{"formula": "reduced-density amorphous InGaZnO4 (ρ = 4.75 g cm⁻³)", "case": "In atom (bonded to 5 O at 2.06 to 2.19 Å), defect-free, quenched sample 4", "xc": "r2SCAN with semicore states", "remark": "such values missed their lab check, which had only other elements; a learned potential made the glass", "quadrupole coupling C_Q of ¹¹⁵In [MHz]": 314}